Simulation summary

Within AM05, La₂SiGeO₇ (No. 8) (remark: doubtful: it includes the strain energy of another functional's geometry) is found to have a formation enthalpy of -2.84 eV/atom.